DFT results

amorphous SiO2 with 2.1 OSiMe3 and 2.1 OH per nm², C atom (in CH2O2; bonded to H and 2 O, and to C of the surface) of reacted HCOOH (turned into C2H5O2 (with CH3 from the slab, on Si)), at a coverage of 0.69/nm²
functional: PBEsol ΔSCF on r2SCAN+rVV10 geometries
remark: not checked against measurements; one small patch, and a learned potential made the glass; the surface is metastable, as it has a lower form; other products may be lower
C 1s BE relative to that of C coordinated to H and 2 O in HCOOH vapor: -3.03 eV